First-principles data

According to DFT (r2SCAN), BAs (F-43m) (under a constant hydrostatic pressure of 4 GPa, in shear on (111) along [11-2], other stresses relaxed, stress and strain counted from the hydrostatic state) has a lowest phonon frequency (over a small supercell's wavevectors without the translations, negative if imaginary, at 35% shear strain) of 3.96 THz.
According to DFT (r2SCAN), Nb (Im-3m) (in shear on (110) along [1-10], other stresses relaxed) has a lowest phonon frequency (over a small supercell's wavevectors without the translations, negative if imaginary, at 3.5% shear strain) of 2.18 THz.
At the DFT (r2SCAN) level, cubic HfC (Fm-3m) (pure shear stress on the (111) plane in the [11-2] direction) shows a lowest phonon frequency (over a small supercell's wavevectors without the translations, negative if imaginary, at 14% shear strain) of 2.27 THz and a lowest phonon frequency (over a small supercell's wavevectors without the translations, negative if imaginary, at 17.5% shear strain) of 0.35 THz.
At the DFT (r2SCAN) level, Ge3N4 (P63/m) (β-Si3N4-type structure, in tension along [0001], other stresses relaxed) shows a lowest phonon frequency (over a small supercell's wavevectors without the translations, negative if imaginary, at 17.5% tensile strain) of 2.77 THz.
At the DFT (r2SCAN) level, cubic ZnS (F-43m) (tensile loading in the [111] direction, uniaxial stress state) shows a lowest phonon frequency (over a small supercell's wavevectors without the translations, negative if imaginary, at 12.5% tensile strain) of 1.96 THz.